Simulation summary

When SrCa3Si4 (Pmm2) is calculated with DFT-PBEsol, the resistivity of a square wire of width 8 nm at 300 K is 39.1 micro-ohm cm.
When Ti5C3As2 (R-3m, No. 166) is calculated with DFT-PBEsol, the resistivity of a square wire of width 8 nm at 300 K is 42.6 micro-ohm cm.
We ran DFT-PBEsol on Ru2Al3 (I4/mmm, No. 139) and found that its resistivity of a square wire of width 8 nm at 300 K is 15.6 micro-ohm cm.
When LiPd (P-6m2, No. 187) is calculated with DFT-PBEsol, the resistivity of a square wire of width 8 nm at 300 K is 7.8 micro-ohm cm.
We ran DFT-PBEsol on ZrNbTc (P4/nmm, No. 129) and found that its resistivity of a square wire of width 8 nm at 300 K is 26.0 micro-ohm cm.
When Hf4CN3 (R-3m, No. 166) is calculated with DFT-PBEsol, the resistivity of a square wire of width 8 nm at 300 K is 22.0 micro-ohm cm.
We ran DFT-PBEsol on Sm2Cu2Cd (P4/mbm, No. 127) and found that its resistivity of a square wire of width 8 nm at 300 K is 55.6 micro-ohm cm.
When β-Nb2N (P-31m) is calculated with DFT-PBEsol, the resistivity of a square wire of width 8 nm at 300 K is 33.0 micro-ohm cm.